Calculated properties

According to DFT (r2SCAN), an O atom (bonded to 2 In and 1 Ga; 3.69 Å from the defect) at interstitial H (charge +1; as a hydroxyl; nearest metals Ga at 2.3 Å, Ga at 2.4 Å, Zn at 2.6 Å, Zn at 2.6 Å and Ga at 2.9 Å) in InGaZnO4 with an amorphous structure (remark: not checked against measurements; a learned potential made the glass; without the cell's charged background, about 0.2 eV higher per unit of positive charge; with the core hole its sign may differ) has an initial-state O 1s core-level shift (CLS) from the mean O binding energy in the defect-free film of -0.09 eV and a defect-induced initial-state shift in the O 1s binding energy of the same atom of 0.06 eV.

According to DFT (r2SCAN), an O atom (bonded to 3 In and 1 Ga; to 2 In and 1 Ga without the defect; 2.95 Å from the defect) at interstitial H (charge -1; as a hydroxyl; nearest metals Ga at 2.5 Å, Ga at 2.5 Å, Ga at 2.5 Å, In at 2.5 Å and Ga at 3.1 Å) in amorphous In-Ga-O with In:Ga = 1:1 (remark: not checked against measurements; a learned potential made the glass; metals trap two of the electrons, and in HSE06 such forms are almost never as stable as charge +1; includes a lasting rearrangement of the glass; without the cell's charged background, about 0.2 eV higher per unit of positive charge; with the core hole its sign may differ) has an initial-state O 1s core-level shift (CLS) from the mean O binding energy in the defect-free film of 0.07 eV and a defect-induced initial-state shift in the O 1s binding energy of the same atom of 0.13 eV.

At the DFT (r2SCAN) level, an O atom (bonded to 1 Ga and 2 Zn; to 1 In, 1 Ga and 2 Zn without the defect; 3.22 Å from the defect) at an O vacancy (charge 0; the missing O was bonded to 3 In and 1 Zn; nearest metals In at 1.8 Å, Zn at 1.8 Å, In at 2.2 Å, In at 2.9 Å and Zn at 3.7 Å) in amorphous multicomponent oxide with In, Ga and Zn cations in a mole ratio of 1:1:2 (remark: not checked against measurements; a learned potential made the glass; with the core hole its sign may differ) shows an initial-state O 1s core-level shift (CLS) from the mean O binding energy in the defect-free film of -0.13 eV and a defect-induced initial-state shift in the O 1s binding energy of the same atom of -0.40 eV.

According to DFT (r2SCAN), an O atom (neighbours In at 2.04 Å (which has 5 O), In at 2.24 Å (5 O), In at 2.26 Å (6 O), In at 2.29 Å (7 O); 2.7 Å from the defect) at an O vacancy (charge 0; the missing O was bonded to 4 In; nearest metals In at 1.6 Å, In at 1.8 Å, In at 2.4 Å, In at 2.5 Å and In at 3.7 Å) in amorphous In2O3 (remark: not checked against measurements; a learned potential made the glass; with the core hole its sign may differ) has an initial-state O 1s core-level shift (CLS) from the mean O binding energy in the defect-free film of 0.58 eV and a defect-induced initial-state shift in the O 1s binding energy of the same atom of 0.28 eV.